Computed values

La6Pd7Se3 (space group P4/mmm) by r2SCAN -> elastic shear modulus 37 GPa, elastic modulus (E) 97 GPa
Pt8CuAg15 (space group No. 8) by r²SCAN+rVV10 -> elastic shear modulus 46 GPa, elastic modulus (E) 126 GPa
ScTi5N4 (space group No. 70) by PBEsol -> elastic shear modulus 139 GPa, elastic modulus (E) 338 GPa
LiRhSi2O6 (space group C2/c) by r2SCAN -> elastic shear modulus 75.1 GPa
Hf2SnO5 (space group No. 14) by r2SCAN -> elastic shear modulus 57 GPa, elastic modulus (E) 138 GPa
WMo3BC3 (space group P-6m2) by r2SCAN -> elastic shear modulus 216 GPa, elastic modulus (E) 536 GPa
CsAg2I3 (space group No. 62) by r2SCAN -> elastic shear modulus 5 GPa, elastic modulus (E) 12 GPa
NaNb4C3As2 (space group No. 166) by r2SCAN -> elastic shear modulus 64 GPa, elastic modulus (E) 168 GPa